compound	case	method	remark	result
β-Si3N4(0001) functionalized with NH2 at 6.0/nm² and NH at 6.0/nm²	band of the Si-N stretch of NH2 bonded to Si (mixed with the motion of the slab's own bonds; bend of NH bonded to two Si; one mode per cell) at the reacting site after the step N-HfCl3* + NH3 → N-HfCl2(NH2)* + HCl (earlier: HfCl4 binds at N-H and loses Cl as HCl), cell area 1.5 nm²	r²SCAN+rVV10	the product may have lower forms	mean length of the stretching bonds 1.738 Å; Cartesian force constant between the bond's two atoms (along the bond) 18.5 eV/Å²; share of the named motion in the band 32 %
amorphous SiO2 with 4.1 OH per nm²	band of the Si-O stretch of OH bonded to Si (mixed with the motion of the slab's own bonds; the higher in wavenumber of 2 such; one mode per cell) at the reacting site before the step O-H* + SiH2I2 → O-SiH2I* + HI, 1.5 nm² cell	rev-vdW-DF2	one small patch, and a learned potential made the glass	mean length of the stretching bonds 1.634 Å
(-111) facet of monoclinic HfO2 hydroxylated to 2.3 terminal and 2.3 bridging OH sites per nm²	band of the antisymmetric Hf-O stretch of OH bonded to two Hf (mixed with the skeletal bend at Hf bonded to seven O; one mode per cell) at the reacting site after the step O-H* + HfI4 → O-HfI3* + HI, cell area 1.3 nm²	PBEsol	the product may have lower forms	mean length of the stretching bonds 2.096 Å
H-terminated Ge(110) (one H per surface Ge atom)	band of the Ge-H stretch of GeH bonded to three Ge (12 modes per cell), cell area 1.4 nm²	r²SCAN+rVV10	-	mean length of the stretching bonds 1.543 Å; Cartesian force constant between the bond's two atoms (along the bond) 14.8 eV/Å²
Si(100)-(2×1):H with one H bonded to each Si of every dimer	band of the symmetric Si-Cl stretch of Cl bonded to Si (mixed with the Si-Si stretch of Si bonded to C, two Cl and Si; one mode per cell) at the reacting site after the step Si-H* + Si(nPr)Cl3 → Si-Si(nPr)Cl2* + HCl, cell area 1.2 nm²	r²SCAN+rVV10	the product may have lower forms	mean length of the stretching bonds 2.072 Å; Cartesian force constant between the bond's two atoms (along the bond) 12.8 eV/Å²; share of the named motion in the band 48 %
AlN(10-10) with 1 ML NH2 atop surface Al and 1 ML H atop surface N (one per site)	band of the symmetric N-H stretch of weakly hydrogen-bonded NH2 bonded to Al (3 modes per cell) at the reacting site after the step N-H* + HfCl4 → N-HfCl3* + HCl, cell area 0.9 nm²	PBEsol	the product may have lower forms	mean length of the stretching bonds 1.026 Å
hydroxyl-terminated α-Al2O3(0001) (15.3 μ-OH/nm²)	band of the Mo-F stretch of F bonded to Mo (mixed with the bend of OH bonded to two Al; the lower in wavenumber of 2 such; one mode per cell) at the reacting site before the step O-H* + O-MoF5* → (O)2MoF4* + HF (earlier: MoF6 binds at O-H and loses F as HF), cell area 1.4 nm²	rev-vdW-DF2	-	mean length of the stretching bonds 1.905 Å
bare Ru(0001)	band of the Ru-S stretch of S bonded to C and three Ru (mixed with the skeletal bend at Ru bonded to 9 Ru and S; skeletal bend at S bonded to C and three Ru; the higher in wavenumber of 2 such; one mode per cell) at the reacting site after the step EtSH → SEt* + H* (EtSH dissociates at a bond to H), 1.0 nm² cell	rev-vdW-DF2	the product may have lower forms	mean length of the stretching bonds 2.308 Å